{"formula": "am-InGaZnO₄", "case": "O atom (of a hydroxyl; neighbours In at 2.09 Å (which has 5 O), Zn at 2.09 Å (4 O), In at 2.27 Å (6 O); H at 1.001 Å; 1.0 Å from the defect) at interstitial H (charge +1; as a hydroxyl; nearest metals In at 2.4 Å, In at 2.7 Å, Zn at 2.8 Å, Ga at 2.8 Å and In at 2.9 Å)", "xc": "LAK ΔSCF on r²SCAN geometries", "remark": "a learned potential made the glass; without the cell's charged background, about 0.2 eV higher per unit of positive charge", "O 1s binding energy relative to the average for oxygen in the defect-free film [eV]": 1.54}
{"formula": "α-cristobalite SiO₂(101) with 4.9 Q3 silanols (single Si-OH) per nm²", "case": "reaction O-SiMe3* + SiH(NMe2)3 → O-SiH(NMe2)2* + SiMe3(NMe2) (inhibitor's displacement; following O-H* + SiMe3(NMe2) → O-SiMe3* + HNMe2; the grafted Si is bonded to one O of the surface), A = 1.63 nm² per surface cell", "xc": "RPBE//r²SCAN+rVV10", "remark": "not checked against measurements", "adsorption energy before reaction (negative if bound) [eV]": 0.46, "energy of reaction between isolated reactants and isolated products [eV]": 0.24, "reaction energy at the most stable site found, from separated reactants to separated products [eV]": 0.02, "reaction energy ΔE, separated reactants → adsorbed products (before desorption) [eV]": 0.49, "desorption energy of the gaseous product [eV]": -0.25}
{"formula": "gas-phase dissociation SiH(OMe)⁻ → Si(OMe) + H⁻", "xc": "ωB97M-V//ωB97X-D3(BJ)", "remark": "not checked against measurements", "reaction energy for dissociation at 0 K [eV]": 2.73}
{"formula": "O(2×2)/Ru(0001) surface with hcp-site O at 1/4 ML coverage", "case": "C atom (in C3H9Si; bonded to 3 H and Si; one of 3 alike) of the adsorbed product of the step SiMe3(NMe2) → SiMe3* + NMe2*, 0.99 nm⁻² coverage", "xc": "RPBE ΔSCF on r²SCAN+rVV10 geometries", "remark": "not checked against measurements; the product may have lower forms; the hole is probably overscreened in this small cell", "shift in carbon 1s binding energy, after adding the work function of the surface without adsorbate, from that of C bonded to 3 H and one Si in N,N-dimethyltrimethylsilylamine vapour [eV]": -0.44}
{"formula": "GaAs", "sg": "F-43m", "case": "in compression along [100], other stresses relaxed", "xc": "RPBE", "compressive Cauchy stress at a compressive strain of 12% [GPa]": 6.82, "compressive Cauchy stress at a compressive strain of 14% [GPa]": 7.44, "compressive Cauchy stress at a compressive strain of 16% [GPa]": 7.88, "compressive Cauchy stress at a compressive strain of 18% [GPa]": 8.08, "compressive Cauchy stress at a compressive strain of 20% [GPa]": 8.10, "compressive Cauchy stress at a compressive strain of 22% [GPa]": 7.92}
{"formula": "clean (111) facet of Cu", "case": "reaction CH3O3S* → CH3O2S* + O* at a full inhibitor layer of methanesulfonic acid (bound by MeSO3H → CH3SO3* + ½ H2; 5.4 per nm²), A = 1.48 nm² per cell", "xc": "rev-vdW-DF2//r²SCAN+rVV10", "remark": "r2SCAN+rVV10 missed its lab check on layers' densities and losses; other bonds change too", "largest barrier from a minimum on the path itself [eV]": 1.58}
{"formula": "the aqueous cleavage of the Si-C bond of Si(CH3)2(OH)-CH3 (a cluster model of a low-k organosilicate) by F⁻", "case": "3 further explicit waters, etchant at 1 mol/L, direct path with no adduct", "xc": "ωB97M-V/C-PCM//B3LYP-D4", "remark": "this method missed its lab check; the change with temperature is unreliable", "common logarithm of the transition-state theory (TST) rate per bond per second in 1 molar etchant at 80 °C": -13.3}
{"formula": "polar orthorhombic (Pca21) HfO2 with Ta on 12.5% of the cation sites and compensating vacancies on 3.12% of the cation sites", "case": "stress-free, one quasi-random Hf27Ta4O64 cell, uniform polarization reversal with oxygen crossing the cation planes, through Pbcm", "xc": "HSE06 on r²SCAN+rVV10 geometries", "remark": "not checked against measurements", "energy barrier for polarization reversal [meV per formula unit]": 188.4}
{"formula": "thermal-mode ALD Mo on Mo(110) (precursor: Mo(CH₂CHCHCH₂)₃, co-reactant: N₂O)", "case": "doses: 10 Pa for 2 s then 100 Pa for 10 s, with 5 s purges", "xc": "a mean-field microkinetic model on optB88-vdW//rev-vdW-DF2 (worse than guessing on published processes)", "remark": "this model missed its lab check; depends on steps whose barriers are unknown; the precursor already loosens a ligand as it lands; the model has no sink for the precursor's carbon, so any that stays limits growth; saturation is unsure, as dense layers rebuild the surface; self-limited growth, with solid MoO2 favoured", "net growth per cycle (GPC) of Mo at 400 °C [atoms/nm²]": 1.8}
{"formula": "NaPt₃B", "sg": "#191", "case": "r2SCAN-relaxed structure", "xc": "DFT-PBEsol", "(ρ₀λ)_a, constant mean free path [×10⁻¹⁶ Ω m²]": 13.6, "ρ₀λ product along c (constant mean free path approximation) [×10⁻¹⁶ Ω m²]": 11.9, "ρ·λ (constant-MFP model, with ρ taken as 3/Tr σ) [×10⁻¹⁶ Ω m²]": 13.0}
{"formula": "β-Si₃N₄(0001) with 6.0 NH₂/nm² and 6.0 NH/nm²", "case": "band of the N-H stretch of weakly hydrogen-bonded NH bonded to two Si (3 modes per cell) at the reacting site before the step N-H* + Hf(OMe)4 → N-Hf(OMe)3* + MeOH, in-plane cell area of 1.5 nm²", "xc": "r²SCAN+rVV10", "remark": "such values missed their lab check in r2SCAN+rVV10; rough for a hydrogen-bonded group", "Morse estimate of the anharmonic vibrational wave number [cm^-1]": 3221}
{"formula": "monoclinic ZrO₂", "case": "Zr-site Re, lowest formation energy configuration for each q", "xc": "DFT-r2SCAN", "remark": "the supercell may bias an open shell's anisotropy; not checked against measurements", "slope of the defect formation energy versus biaxial strain in the (001) plane (tensile positive) for charge state 0 [meV/%]": 78, "formation energy change per unit tensile strain under [100] uniaxial stress, defect charge 0 [meV/%]": -7}
{"formula": "non-crystalline In–Ga–Zn oxide with [In]:[Ga]:[Zn] = 2:1:1", "case": "Ga atom (bonded to 4 O; 3.32 Å from the defect) at an O vacancy (charge 0; the missing O was bonded to 3 In and 1 Zn; nearest metals In at 1.8 Å, In at 2.0 Å, Zn at 2.1 Å, In at 2.6 Å and Ga at 3.3 Å)", "xc": "LAK on r²SCAN geometries", "remark": "such values missed their lab check; a learned potential made the glass; the sign means little, as η is near 1", "⁷¹Ga quadrupolar coupling constant C_Q [MHz]": 10.2}
{"formula": "α-AlF₃(011̄2) (CN = 5 site)", "case": "reaction Al* + 3 F* + 2 Al(CH3)3(g) → Al vacancy + 3 AlF(CH3)2(g) at a top Al atom (originally bonded to 5 F), surface area of 1.92 nm² per cell", "xc": "rev-vdW-DF2//r²SCAN+rVV10", "remark": "r2SCAN+rVV10 missed its lab check on which materials etch", "total reaction energy per atom removed [eV]": 4.18}
{"formula": "ferroelectric LiNbO₃", "sg": "#161", "case": "Nb-site Sn", "xc": "r²SCAN with HSE06 band edges", "remark": "a further charge may be stable; this method missed its lab check", "q_max (stable charge states) [e]": 3, "lowest thermodynamically stable charge state [e]": -1}
{"formula": "step with initial state cyclo[CCCH₂CH₂CCCH₂CH]* and final state CCH₂CH₂CCCH₂CHC* on Ir (111)", "xc": "RPBE//rev-vdW-DF2", "activation energy from the adsorbed reactant [eV]": 1.03}
{"formula": "α-In₂Se₃ vdW bilayer stacked AbBcA BaCcB with fourfold coordination in the two outer cation planes", "case": "biaxially strained by +2%, stacking written from the bottom layer up, anion sites capitalized", "xc": "HSE06 on r²SCAN+rVV10 geometries", "remark": "not checked against measurements", "average electrostatic potential at the top-layer atoms relative to the bottom-layer atoms [mV]": 9.9}
{"formula": "Cu atom inserted into amorphous Na₂Si₂O₅", "case": "defect charge 0, energetically preferred site of each cell, arithmetic mean over cells", "xc": "PBEsol on r²SCAN geometries", "remark": "not checked against measurements; a learned potential made the glass; charge or spin leaves the guest in some cells", "solution energy relative to bulk Cu [eV]": 2.62, "solution energy relative to a free Cu atom [eV]": -1.45}
{"formula": "GaP", "sg": "#216", "case": "antiphase boundary with (110) as its boundary plane, after in-plane rigid-body translation from the ideal structure, 3% compressive strain normal to the plane, including work against the constant stress", "xc": "LDA on r²SCAN geometries", "remark": "not checked against measurements", "fault energy per unit area [mJ/m²]": 508}
{"formula": "substrate-free HfO₂ film 8 cation layers thick, cut parallel to the (1̄01) plane of the monoclinic P21/c crystal", "case": "adsorbate density 3 NH₃/35 Å² on each face", "xc": "PBEsol on r²SCAN+rVV10 geometries", "remark": "not checked against measurements; some molecules are loosely bound and turn easily; sensitive to the arrangement of H", "absolute vacuum-level difference between the two surfaces [eV]": 0.49}
{"formula": "ScAu₂", "sg": "#139", "case": "r2SCAN-relaxed structure", "xc": "LAK + Boltzmann transport with a constant mean free path", "remark": "not checked against measurements", "transverse orbital magnetoresistance ratio averaged over three axes for field times mean free path of 100 T nm [%]": 0.39, "transverse orbital magnetoresistance ratio averaged over three axes for field times mean free path of 1000 T nm [%]": 18, "orbital LMR at B × MFP = 100 T nm (mean of three axes) [%]": 0.22, "orbital LMR at B × MFP = 1000 T nm (mean of three axes) [%]": 9.4}
{"formula": "the gas-phase reaction TaF5(py) → TaF5 + pyridine", "case": "py: pyridine", "xc": "a collision-limit estimate on CCSD(T)//PBE0-D3(BJ)", "remark": "not checked against measurements", "log10(k∞,max/s⁻¹) at 200 °C": 2.5, "log10(k∞,max/s⁻¹) at 300 °C": 5.2, "log10(k∞,max/s⁻¹) at 400 °C": 7.2}
{"formula": "Ge(110) with H termination away from the reaction site", "case": "reaction PH3(g) → PH2* + H* (dissociative adsorption) at two bonded surface atoms (bare Ge and bare Ge), A = 1.36 nm² per surface cell", "xc": "r²SCAN+rVV10", "d(P-Ge) of the new bond, product [Å]": 2.34, "d(H-Ge) of the new bond, product [Å]": 1.54}
{"formula": "amorphous In-Zn mixed oxide with a molar In-to-Zn ratio of 5:1", "case": "O atom (neighbours In at 2.17 Å (which has 6 O), In at 2.19 Å (5 O), In at 2.25 Å (5 O), In at 2.41 Å (6 O); 1.79 Å from the defect) at an O vacancy (charge +2; the missing O was bonded to 4 In; nearest metals In at 2.1 Å, In at 2.2 Å, In at 2.3 Å, In at 2.3 Å and In at 3.4 Å)", "xc": "LAK ΔSCF on r²SCAN geometries", "remark": "not checked against measurements; a learned potential made the glass; includes a lasting rearrangement of the glass; without the cell's charged background, about 0.2 eV higher per unit of positive charge", "O 1s binding energy relative to the average for oxygen in the defect-free film [eV]": 0.45}
{"formula": "an isolated pair of neutral Se atoms", "case": "lowest electronic state found", "xc": "scalar-relativistic r²SCAN", "HOMO eigenvalue at an interatomic distance of 0.25 Å [eV]": -3.27, "HOMO eigenvalue at an interatomic distance of 0.3 Å [eV]": -3.27, "HOMO eigenvalue at an interatomic distance of 0.35 Å [eV]": -4.26, "HOMO eigenvalue at an interatomic distance of 0.4 Å [eV]": -6.22, "HOMO eigenvalue at an interatomic distance of 0.45 Å [eV]": -3.62, "HOMO eigenvalue at an interatomic distance of 0.5 Å [eV]": -2.94}
{"formula": "Si(100)-(2×1), with one H on each dimer atom, carrying the product of MoO2Br2 → MoOBr2(H)* + O* (with what it took from the surface in brackets)", "case": "reaction MoHOBr2* + H2 → MoH2Br2(OH)*, 1.18 nm² cell, gas at 10 Pa", "xc": "transition-state theory on r²SCAN+rVV10", "remark": "not checked against measurements; a higher saddle may lie on the way; the product can fall back, so it assumes a further step that takes 1 s; with estimated vibrations", "log10 of net reaction events per site per second at 150 °C, disregarding competing reactions": -18.4, "log10 of net reaction events per site per second at 250 °C, disregarding competing reactions": -17.1, "log10 of net reaction events per site per second at 350 °C, disregarding competing reactions": -16.2, "log10 of net reaction events per site per second at 450 °C, disregarding competing reactions": -15.6}
{"formula": "the gas-phase ligand exchange MoO2Br2 + AlCl3 → MoO2BrCl + AlBrCl2", "xc": "r²SCAN-D4//ωB97X-D3(BJ)", "remark": "not checked against measurements", "enthalpy of reaction at 298 K [kJ mol⁻¹]": 6.0}
{"formula": "FSG dielectric (SiOF) with [F] = 7 at.% (Si₃₆F₈O₆₈)", "case": "one He atom", "xc": "transition-state theory on rev-vdW-DF2 on r²SCAN+rVV10 geometries", "remark": "not checked against measurements; the glass is a bond-switching model; uncertain by an order of magnitude or more; a real film may be far more permeable", "log10 of the permeation coefficient in mol/(m·s·Pa) (low-pressure limit, 25 °C, median of 5 cells)": -16.0, "log10 of the permeation coefficient in mol/(m·s·Pa) (low-pressure limit, 200 °C, median of 5 cells)": -14.9, "log10 of the permeation coefficient in mol/(m·s·Pa) (low-pressure limit, 400 °C, median of 5 cells)": -14.3, "log10 of the permeation coefficient in mol/(m·s·Pa) (low-pressure limit, 900 °C, median of 5 cells)": -13.6}
{"formula": "surface decomposition of Co(NO)* to Co* + NO* on the mixed Co/Si termination of CoSi(100)", "xc": "harmonic transition-state theory on r²SCAN+rVV10//rev-vdW-DF2", "remark": "the same calculation in rev-vdW-DF2 missed its lab check on barriers; the energy of spin polarization is rev-vdW-DF2's; an earlier saddle may be higher; the slab's lower magnetic state isn't used", "lg(k_fwd/s⁻¹) at 200 °C": 3.9, "lg(k_fwd/s⁻¹) at 300 °C": 5.5, "lg(k_fwd/s⁻¹) at 400 °C": 6.6, "common logarithm of the rate constant of the back reaction in s⁻¹ per site, at 300 °C and unit coverages": 10.8}
{"formula": "reaction Me-amd* → CH3NC(CH3)NCH2* + H* on Ni(111)", "case": "Me-amd: N,N'-dimethylacetamidinate", "xc": "r²SCAN+rVV10//rev-vdW-DF2", "remark": "not checked against measurements", "reaction energy E_rxn, non-interacting separate adsorbates [eV]": -0.10}
{"formula": "bulk InF3", "sg": "R-3c", "case": "etch reaction InF3(s) + 2 H2(g) → InH2F(g) + 2 HF(g)", "xc": "HSE06-D3(BJ)//r²SCAN+rVV10", "remark": "only r2SCAN+rVV10 has a lab check's verdict", "total reaction energy per atom removed [eV]": 3.56}
{"formula": "otherwise chlorine-terminated Si(001)-2×1 surface", "case": "reaction CH3* + H* → CH4(g) (recombinative desorption) at the two atoms of one dimer (Si-CH3 and Ge-H), in-plane supercell area of 2.36 nm²", "xc": "RPBE//r²SCAN+rVV10", "remark": "r2SCAN+rVV10 missed its lab check on barriers; a higher saddle may lie on the way; other bonds change too; the surface rearranged as it relaxed", "activation energy E_a [eV]": 2.26, "reverse activation energy relative to the adsorbed products [eV]": 1.14}